First-principles data

MgPbSeTe (R3m, No. 160) | DFT-PBEsol (remark: doubtful) | ε(0): 44.7
AgLi₃I₄ (I-42m, No. 121) | DFT-PBEsol | ε(0): 5.4
PdRb₂F₃I (Amm2, No. 38) | DFT (r2SCAN) (remark: doubtful) | ε(0): 6.6
Ga2Al2As3Sb (Fmm2) | DFT-PBEsol (remark: doubtful) | ε(0): 14.6
ThHfCl₈ (I-4m2, No. 119), biaxially strained by +1.5% in the (110) plane, cell otherwise fixed | DFT (r2SCAN) | ε(0): 17.7
SnMgP₂O₈ (C2/m, No. 12), (100) in-plane biaxial strain of -1.5% | DFT-PBEsol | ε(0): 7.9
AgSnGaF6 (P3), +1.5% biaxial strain in the (0001) plane | DFT (r2SCAN) | ε(0): 27.6
H₄PbNCl₃ (R3, No. 146), shear strain of +2.25% between the [1-100] and [0001] directions | DFT (r2SCAN) | ε(0): 16.5
Cs₂Sr₂PBi (P4mm, No. 99) | r2SCAN+D3(BJ) | ε(0): 12.9
MgZn5S2Se4 (Cm), -1.5% uniaxial strain along [001], other dimensions held | DFT (r2SCAN) | ε(0): 8.5
SnInNaF₆ (P312, No. 149) | DFT (r2SCAN) | ε(0): 9.4
LiZnPO₄ (lithium zinc phosphate) (I-4, No. 82), uniaxially strained by +0.5% along [100] | DFT (r2SCAN) | ε(0): 5.5
InLiP (P-3m1, No. 164) | DFT-PBEsol (remark: doubtful) | ε(0): 16.0
TaCsOBrF₃ (P1, No. 1) | r2SCAN+D3(BJ) | ε(0): 6.7
Zn₃PbSe₂Te₂ (Amm2, No. 38) | DFT-PBEsol (remark: doubtful) | ε(0): 17.9
SnMgBr₆ (R-3, No. 148) | DFT (r2SCAN) | ε(0): 11.3